Simulation summary

crystal  space group  method  result
tetragonal FeZnGeO₄  #91  r²SCAN+U  energy offset ΔE to the next same-spin valence band 0.08 eV
triclinic Ti₂FeMnO₆  #1  r²SCAN+U  energy offset ΔE to the next same-spin valence band 0.39 eV
triclinic RuTlBrCl₆  #1  r²SCAN+rVV10  energy offset ΔE to the next same-spin valence band 0.42 eV
rhombohedral Ba₇NbB₆O₁₈  #148  r²SCAN  energy offset ΔE to the next same-spin valence band 2.61 eV; separation of the valence-band edges of the two spin channels 2.62 eV
tetragonal MoScBa₂O₆  #139  r²SCAN+U  energy offset ΔE to the next same-spin valence band 1.51 eV
tetragonal VF₄  #139  r²SCAN+U+rVV10  energy offset ΔE to the next same-spin valence band 2.20 eV
Cs2MgMnF6  R3m  r²SCAN+U  energy offset ΔE to the next same-spin valence band 0.00 eV; separation of the valence-band edges of the two spin channels 0.22 eV
CsBaCrF6  Imma  r²SCAN+U  energy offset ΔE to the next same-spin valence band 0.00 eV; separation of the valence-band edges of the two spin channels 1.54 eV
monoclinic RhH₂Cl₆  #15  r²SCAN+rVV10  energy offset ΔE to the next same-spin valence band 0.09 eV
monoclinic NiAgF₆  #14  r²SCAN+U  energy offset ΔE to the next same-spin valence band 0.53 eV
monoclinic AgNiC₂O₆  #15  r²SCAN+U  energy offset ΔE to the next same-spin valence band 0.00 eV
trigonal Mo₃YLiO₈  #156  r²SCAN+U  energy offset ΔE to the next same-spin valence band 0.08 eV
monoclinic V₄Al₂O₉  #15  r²SCAN+U  energy offset ΔE to the next same-spin valence band 0.00 eV
MnTi2SbO8  Cmmm  r²SCAN+U  energy offset ΔE to the next same-spin valence band 0.83 eV
Rb2CaCrCl6  I4/mmm  r²SCAN+U+rVV10  energy offset ΔE to the next same-spin valence band 1.06 eV
orthorhombic NpY₂N₄  #55  r²SCAN  energy offset ΔE to the next same-spin valence band 0.00 eV